DFT-r2SCAN gives CaAu3Ga2 in P63/mmc, hexagonal a C_abs/V of a small sphere in water (400–700 nm) of 16 μm²/μm³ and a C_abs/V of a small sphere in water (700–1350 nm) of 4.5 μm²/μm³.
r²SCAN+rVV10 predicts that SbTe5 in P2/m has a C_abs/V of a small sphere in water (400–700 nm) of 8.9 μm²/μm³ and a C_abs/V of a small sphere in water (700–1350 nm) of 1.6 μm²/μm³.
DFT-r2SCAN predicts that MoCrPt6 in P4/mmm, tetragonal has a C_abs/V of a small sphere in water (400–700 nm) of 9.3 μm²/μm³ and a C_abs/V of a small sphere in water (700–1350 nm) of 3.3 μm²/μm³.
DFT-r2SCAN gives ThRh2Ge2 in I4/mmm, tetragonal a C_abs/V of a small sphere in water (400–700 nm) of 16 μm²/μm³ and a C_abs/V of a small sphere in water (700–1350 nm) of 6.1 μm²/μm³.
DFT-r2SCAN predicts that Mg3Zn2In in P4/mmm, tetragonal has a C_abs/V of a small sphere in water (400–700 nm) of 7.6 μm²/μm³ and a C_abs/V of a small sphere in water (700–1350 nm) of 1.1 μm²/μm³.
DFT-r2SCAN predicts that MgAg2Al in P4/mmm has a C_abs/V of a small sphere in water (400–700 nm) of 10 μm²/μm³ and a C_abs/V of a small sphere in water (700–1350 nm) of 4.6 μm²/μm³.
DFT-r2SCAN predicts that PdCuAuIn in F-43m, cubic has a C_abs/V of a small sphere in water (400–700 nm) of 37 μm²/μm³ and a C_abs/V of a small sphere in water (700–1350 nm) of 0.96 μm²/μm³.
DFT-r2SCAN predicts that Sc4Rh2Pt in R-3m, rhombohedral has a C_abs/V of a small sphere in water (400–700 nm) of 20 μm²/μm³ and a C_abs/V of a small sphere in water (700–1350 nm) of 5.1 μm²/μm³.
DFT-r2SCAN gives Ag2Zn4Al3 in C2/m a C_abs/V of a small sphere in water (400–700 nm) of 6.3 μm²/μm³ and a C_abs/V of a small sphere in water (700–1350 nm) of 2.0 μm²/μm³.
DFT-r2SCAN predicts that Y6Zn5Al in Cmmm, orthorhombic has a C_abs/V of a small sphere in water (400–700 nm) of 15 μm²/μm³ and a C_abs/V of a small sphere in water (700–1350 nm) of 5.4 μm²/μm³.
DFT-r2SCAN gives TiPd6Zn5 in P2/m, monoclinic a C_abs/V of a small sphere in water (400–700 nm) of 15 μm²/μm³ and a C_abs/V of a small sphere in water (700–1350 nm) of 4.4 μm²/μm³.
DFT-r2SCAN predicts that ScHf5Rh6 in Cmmm, orthorhombic has a C_abs/V of a small sphere in water (400–700 nm) of 20 μm²/μm³ and a C_abs/V of a small sphere in water (700–1350 nm) of 7.6 μm²/μm³.
DFT-r2SCAN gives MnNi6Al in P4/mmm, tetragonal a C_abs/V of a small sphere in water (400–700 nm) of 14 μm²/μm³ and a C_abs/V of a small sphere in water (700–1350 nm) of 5.0 μm²/μm³.
DFT-r2SCAN gives Sc3Si5 in Fdd2, orthorhombic a C_abs/V of a small sphere in water (400–700 nm) of 12 μm²/μm³ and a C_abs/V of a small sphere in water (700–1350 nm) of 4.4 μm²/μm³.
DFT-r2SCAN predicts that TaRhGa in P-6m2, hexagonal has a C_abs/V of a small sphere in water (400–700 nm) of 10 μm²/μm³ and a C_abs/V of a small sphere in water (700–1350 nm) of 5.1 μm²/μm³.
DFT-r2SCAN gives Ca3Ga5 in Cmcm, orthorhombic a C_abs/V of a small sphere in water (400–700 nm) of 11 μm²/μm³ and a C_abs/V of a small sphere in water (700–1350 nm) of 4.3 μm²/μm³.